According to r2SCAN-D4//ωB97X-D3(BJ), the gas-phase dissociative ionization e⁻ + NEt3 → CH3CH2N(CH2)CH2CH3⁺ + CH3 + 2 e⁻ (parent molecule: triethylamine) has a thermochemical threshold energy at 0 K of 8.39 eV.

According to r2SCAN-D4//ωB97X-D3(BJ), the gas-phase ion-pair formation e⁻ + B(vinyl) → B⁺ + C2H3⁻ + e⁻ (remark: not checked against measurements) has a thermochemical threshold energy at 0 K of 12.33 eV.

According to ωB97M-V//ωB97X-D3(BJ), the gas-phase dissociative ionization e⁻ + SiF(OMe) → Si(OMe)⁺ + F + 2 e⁻ (remark: not checked against measurements) has a thermochemical threshold energy at 0 K of 12.61 eV.

At the ωB97M-V//ωB97X-D3(BJ) level, the gas-phase dissociative electron attachment e⁻ + InMe2(CH2SiMe3) → InMe2 + CH2SiMe3⁻ (remark: not checked against measurements) shows a thermochemical threshold energy at 0 K of 1.94 eV.

According to r2SCAN-D4//ωB97X-D3(BJ), the gas-phase dissociative electron attachment e⁻ + c-C5F10 → C5F9 (SMILES F[C]1C(F)(F)C(F)(F)C(F)(F)C1(F)F) + F⁻ (parent molecule: decafluorocyclopentane) (remark: not checked against measurements) has a thermochemical threshold energy at 0 K of 1.32 eV.

According to PBE0-D3(BJ)//ωB97X-D3(BJ), the gas-phase dissociative ionization e⁻ + GeF4(thf) → GeF3(thf)⁺ + F + 2 e⁻ (thf: tetrahydrofuran) (remark: not checked against measurements) has a thermochemical threshold energy at 0 K of 11.76 eV.

At the ωB97M-V//ωB97X-D3(BJ) level, the gas-phase ion-pair formation e⁻ + IrCp(SMe2) → Ir(SMe2)⁺ + Cp⁻ + e⁻ (remark: not checked against measurements; a ground state's spin is unsure) shows a thermochemical threshold energy at 0 K of 8.34 eV.

According to ωB97M-V//ωB97X-D3(BJ), the gas-phase ion-pair formation e⁻ + AlMe2(NH2) → AlMe2⁺ + NH2⁻ + e⁻ (remark: not checked against measurements) has a thermochemical threshold energy at 0 K of 10.09 eV.

According to B2GP-PLYP-D3(BJ)//ωB97X-D3(BJ), the formation of the Sc(OH)⁺/OH⁻ ion pair in electron collisions with free Sc(OH)2 molecules (remark: not checked against measurements) has a thermochemical threshold energy at 0 K of 9.77 eV.

According to PBE0-D3(BJ)//ωB97X-D3(BJ), dissociative electron ionisation of an isolated CF3I molecule giving neutral CF3, I⁺ and 2 outgoing electrons has a thermochemical threshold energy at 0 K of 12.58 eV.

At the B2GP-PLYP-D3(BJ)//ωB97X-D3(BJ) level, the reaction HCHO(g) + e⁻ → CH2⁺(g) + O⁻(g) + e⁻ (remark: not checked against measurements) shows a thermochemical threshold energy at 0 K of 16.43 eV.

At the B2GP-PLYP-D3(BJ)//ωB97X-D3(BJ) level, the gas-phase dissociative electron attachment e⁻ + Mo(iPrCp)2H → Mo(iPrCp)2⁻ + H (remark: not checked against measurements) shows a thermochemical threshold energy at 0 K of 1.90 eV.

At the B2GP-PLYP-D3(BJ)//ωB97X-D3(BJ) level, the I-loss channel forming MnI2⁻ in DEA to gaseous MnI3 (remark: not checked against measurements; spin-contaminated) shows a thermochemical threshold energy at 0 K of -0.64 eV.

According to r2SCAN-D4//ωB97X-D3(BJ), the gas-phase negative-ion formation process InO + e⁻ → O + In⁻ (remark: not checked against measurements; an atom's spin-orbit lowering may be too small) has a thermochemical threshold energy at 0 K of 3.03 eV.

At the CCSD(T)//ωB97X-D3(BJ) level, the gas-phase dissociative ionization e⁻ + BCl(NH3) → B(NH3) + Cl⁺ + 2 e⁻ (remark: not checked against measurements) shows a thermochemical threshold energy at 0 K of 17.78 eV.

According to CCSD(T)//ωB97X-D3(BJ), the formation of the B(SiH3)2⁺/SiH3⁻ ion pair in electron collisions with free B(SiH3)3 molecules (remark: not checked against measurements) has a thermochemical threshold energy at 0 K of 9.31 eV.

According to CCSD(T)//ωB97X-D3(BJ), gas-phase CF2⁺ formation via e⁻ + CF2CFCF2 → C2F3 + CF2⁺ + 2e⁻ (parent molecule: pentafluoroallyl radical) (remark: not checked against measurements) has a thermochemical threshold energy at 0 K of 14.56 eV.

According to r2SCAN-D4//ωB97X-D3(BJ), dissociative electron ionisation of an isolated SiHFCl molecule into SiFCl⁺, atomic hydrogen and 2 outgoing electrons (remark: not checked against measurements) has a thermochemical threshold energy at 0 K of 11.92 eV.

At the B2GP-PLYP-D3(BJ)//ωB97X-D3(BJ) level, the gas-phase dissociative electron attachment e⁻ + W(iPr)Cl5 → WCl5⁻ + iPr (remark: not checked against measurements) shows a thermochemical threshold energy at 0 K of -2.24 eV.

At the CCSD(T)//ωB97X-D3(BJ) level, the reaction AsFBr2(g) + e⁻ → AsFBr⁺(g) + Br⁻(g) + e⁻ (remark: not checked against measurements) shows a thermochemical threshold energy at 0 K of 8.03 eV.

At the ωB97M-V//ωB97X-D3(BJ) level, the gas-phase dissociative ionization e⁻ + ZnHMe → ZnH⁺ + CH3 + 2 e⁻ (remark: not checked against measurements) shows a thermochemical threshold energy at 0 K of 10.97 eV.

According to r2SCAN-D4//ωB97X-D3(BJ), the gas-phase dissociative electron attachment e⁻ + Ta(NtBu)Br2 → Ta(NtBu)Br⁻ + Br (remark: not checked against measurements; includes a large, rough spin-orbit shift) has a thermochemical threshold energy at 0 K of 3.17 eV.

At the CCSD(T)//ωB97X-D3(BJ) level, non-resonant production of the Sb⁺/F⁻ ion pair by electron impact on gaseous SbF (remark: not checked against measurements; an atom's spin-orbit lowering may be too small) shows a thermochemical threshold energy at 0 K of 9.44 eV.

At the ωB97M-V//ωB97X-D3(BJ) level, the gas-phase dissociative ionization e⁻ + TiCp2Me → TiCp2⁺ + CH3 + 2 e⁻ (remark: not checked against measurements) shows a thermochemical threshold energy at 0 K of 7.92 eV.